Formula; System; Theory; Distance between Ag and its nearest neighbor N in the -1 charge state [Å]; Distance of the Ag atom from the lattice site, charge -1 [Å]; Distance between Ag and its nearest neighbor N in the -2 charge state [Å]; Distance of the Ag atom from the lattice site, charge -2 [Å]
2H-AlN; substitutional Ag impurity at the Al site; DD-RSH-CAM; 2.15; 0.01; 2.24; 0.11